DFT (PBEsol) run on clean p(2×2)-reconstructed Si(100) surface with asymmetric dimers, band of the symmetric C-H stretch of CH3 bonded to N (the higher in wavenumber of 2 such; one mode per cell) at the reacting site after the step Hf(NEtMe)4 → Hf(NEtMe)3* + NEtMe*, cell area 1.2 nm² (remark: not checked against measurements; the product may have lower forms) finished: I_IR per cell (E ⊥ surface) = 0.0 km/mol
r2SCAN+rVV10 run on low-cristobalite SiO₂(101) (single-silanol coverage: 4.9 nm⁻²), band of the bend of OH bonded to Si (mixed with the motion of the slab's own bonds; the 3rd highest in wavenumber of 3 such; one mode per cell) at the reacting site after the step O-H* + HfCp(NMe2)3 → O-Hf(C5H5)(NMe2)2* + HNMe2, cell area 1.6 nm² (remark: not checked against measurements; the product may have lower forms) finished: I_IR per cell (E ⊥ surface) = 1.7 km/mol
rev-vdW-DF2 run on hydroxylated monoclinic HfO2(-111), with 2.3 terminal OH and 2.3 bridging OH per nm², band of the skeletal bend at Hf bonded to F and six O (mixed with the skeletal bend at W bonded to five F and two O; Hf-O stretch of OH bonded to two Hf; the 3rd highest in wavenumber of 4 such; 2 modes per cell) at the reacting site after the step O-H* + WF6 → O-WF5* + HF, 1.3 nm² cell (remark: not checked against measurements; the product may have lower forms; less sure, as it couples to atoms that were held) finished: I_IR per cell (E ⊥ surface) = 36 km/mol
rev-vdW-DF2 run on β-phase Si₃N₄ (0001) surface with areal densities of 6.0 NH₂/nm² and 6.0 NH/nm², band of the C-C stretch of CH bonded to two C and Hf (mixed with the bend of CH bonded to two C and Hf; the 2nd highest in wavenumber of 3 such; 6 modes per cell) at the reacting site after the step N-H* + Hf(MeCp)2Me(OMe) → N-Hf(MeCp)2(OMe)* + CH4, cell area 1.5 nm² (remark: not checked against measurements; the product may have lower forms) finished: I_IR per cell (E ⊥ surface) = 1.6 km/mol